InGaN$_2$ (R-3m), external pressure of 16 GPa; r2SCAN+D3(BJ); min. optical phonon freq. at Γ (imag. as negative) 157.3 cm⁻¹
W$_2$S$_3$Se (P-3m1), -1.2% equibiaxial strain in (0001); PBE+D3(BJ); min. optical phonon freq. at Γ (imag. as negative) 19.81 cm⁻¹
CuAu-ordered InGaP$_2$ (P-4m2); r2SCAN+rVV10+SOC; min. optical phonon freq. at Γ (imag. as negative) 83.46 cm⁻¹
β-gallium monosulfide (P6$_3$/mmc), -1.5% equibiaxial strain in (0001); PBEsol+D3(BJ); min. optical phonon freq. at Γ (imag. as negative) 28.10 cm⁻¹